DFT results

CoPSe (cobalt phosphoselenide) [P2_1/c], sulfur incorporated on the phosphorus sublattice, sublattice concentration 1/8 by DFT-HSE06 (remark: doubtful: it includes the strain energy of another functional's geometry) -> substitution energy 1.1 eV
Hf6PtAl2 [P-62m], zinc incorporated on the aluminum sublattice, sublattice concentration 1/6 by DFT-PBEsol -> D(E) averaged from about 0.4 eV below to about 0.4 eV above E_F 0.895 states/eV per atom
Sc2C (discandium carbide) [P-3m1], (11-20) facet, thickness t = 6.6 Å by DFT-PBEsol -> theoretical band gap 0.0 eV
Bi2S3 (bismuth sulphide) [P-1], neutral sulfur vacancy defect (4-fold site), 30-atom supercell, S-rich conditions by PET-OMat-S (machine-learned potential) -> defect formation energy 1.5 eV
TiSnPtS6 [Cm], neutral titanium self-interstitial, 27 atoms/cell by HISS -> theoretical largest gap near E_F 1.100 eV, theoretical ε(lowest unoccupied) − ε(highest occupied) 0.949 eV
AgSbSe3 [C2/m] by vdW-DF3-opt1 -> D(E) averaged from about 0.4 eV below to about 0.4 eV above E_F 0.441 states/eV per atom
TlGeSbBr6 [P312] by DFT-r2SCAN -> volume per atom 36 A^3/atom
LaInO(100) slab [P4/nmm], thickness t = 10.1 Å by DFT-r2SCAN -> surface energy per unit area 0.6 J/m^2
ordered BaTa0.5Nb0.5O3 [Fm-3m], iron incorporated on the tantalum sublattice, sublattice concentration 1/4 by DFT-PBEsol -> substitution energy 2.7 eV
Ge2As2Te5 [P-3m1] by LAK -> theoretical largest gap near E_F 0.204 eV, theoretical ε(lowest unoccupied) − ε(highest occupied) 0.204 eV
LiMnIrO6(11-20) slab [P312], thickness t = 7.5 Å by DFT-PBEsol -> magnetic moment per atom 0.2 μB/atom
La3RhNi2Sn3, (10-10) thin film, thickness ≈ 13 Å, indices referred to the ordered cell, Pr substituted for the outermost La by DFT-PBEsol -> D(E) averaged from about 0.2 eV below to about 0.2 eV above E_F 1.417 states/eV per atom, spin polarization near the Fermi level 60.64 %, maximum site-projected spin moment 2.167 Bohr magnetons
CaLa2Cu2Al7 [C2/m] by DFT-r2SCAN -> D(E) averaged from about 0.4 eV below to about 0.4 eV above E_F 0.391 states/eV per atom
Sc4InAlN6 [Pmm2], antimony incorporated on the nitrogen sublattice (site 1 of 6), sublattice concentration 1/24 by CAM-B3LYP -> theoretical largest gap near E_F 4.378 eV, theoretical ε(lowest unoccupied) − ε(highest occupied) 4.378 eV
Ta4Ru(110) slab [I4/m], thickness t = 15.3 Å by rev-vdW-DF2 -> WF 4.3 eV
InHBr(001) slab [C2/m], thickness t = 13.4 Å by DFT-HSE06 -> theoretical band gap 2.9 eV
La2Ni2Ga [Cmmm], neutral nickel vacancy defect, 30 atoms/cell by SOGGA -> D(E) averaged from about 0.4 eV below to about 0.4 eV above E_F 0.811 states/eV per atom
Sc3RhGaAl2Ge2 [Amm2] by PBEsol+DMFT -> max. long-lived d moment (PM state) 0.034 Bohr magnetons, max. d-shell μ_inst 1.151 Bohr magnetons, mass enhancement factor 1.009
MgZr2Ti(110) slab [P4/mmm], thickness t = 8.5 Å by DFT-HSE06 -> D(E) averaged from about 0.2 eV below to about 0.2 eV above E_F 0.820 states/eV per atom
Mg2Cd2SeTe3 [R3m], Bi substituting for Te (site 1 of 3), 1 in 12 by DFT-r2SCAN -> length of lattice vector a 4.501 angstrom, c 44.75 angstrom, average of the 4 shortest interatomic distances from the doping site 2.848 angstrom, change in average atomic volume 0.347 %
FeAlF6 [P-31c], neutral Fe-on-Al antisite, 48-atom cell by DFT-PBEsol -> maximum site-projected spin moment 4.075 Bohr magnetons
La2Y3PdPt [P-1] by OFR2 -> formation energy from the elements -0.6 eV atom⁻¹
Cu2GeSSe2 [Cm], nitrogen incorporated on the sulfur sublattice, sublattice concentration 1/6 by DFT-r2SCAN -> length of lattice vector a 6.592 angstrom, unit-cell parameter b 11.49 angstrom, c 6.275 angstrom, average of the 4 shortest interatomic distances from the doping site 1.948 angstrom, change in average atomic volume -2.972 %
Rh3Pt(100) slab [I4/mmm], thickness t = 9.5 Å by BEEF-vdW -> WF 5.4 eV
MoAs2 (molybdenum diarsenide) [C2/m], (010) facet, thickness t = 9.8 Å by PET-OMat-S (machine-learned potential) -> surface energy per unit area 1.3 J/m^2
Pd6SnTe2 [P-62m], (10-10) surface, 6.4 Å film by DFT-PBEsol -> average nearest-neighbor distance ⟨d_NN⟩ 2.640 angstrom, separation of the film's two opposite outermost atomic planes 4.426 angstrom, shortest interatomic distance 2.609 angstrom
Ti2MnFePt2Al2 [P-4m2] by PBEsol+DMFT -> max. long-lived d moment (PM state) 1.012 Bohr magnetons, max. d-shell μ_inst 1.861 Bohr magnetons
In4GaAs3Sb2 [R3m], (11-20) surface, 6.6 Å film by HSE12+SOC -> ionization potential 5.2 eV
Sr2Ca6Ir(111) slab [Fm-3m], thickness t = 19.5 Å by DFT-r2SCAN -> average nearest-neighbor distance ⟨d_NN⟩ 3.036 angstrom, separation of the film's two opposite outermost atomic planes 16.40 angstrom, shortest interatomic distance 2.731 angstrom
PtCu3Zn4 [Pmma], gallium incorporated on the zinc sublattice (site 2 of 2), sublattice concentration 1/16 by MS-PBEl (remark: doubtful: it includes the strain energy of another functional's geometry) -> substitution energy -0.1 eV
Hf2NbTe6 [C2/m] by DFT-r2SCAN (remark: doubtful: it includes the strain energy of another functional's geometry) -> formation energy from the elements -0.8 eV atom⁻¹
Sr2SnO4 (distrontium stannate) [P4_2/ncm], silicon incorporated on the oxygen sublattice (site 1 of 3), sublattice concentration 1/16 by DFT-r2SCAN -> average of the 2 shortest interatomic distances from the doping site 2.166 angstrom, change in average atomic volume 11.15 %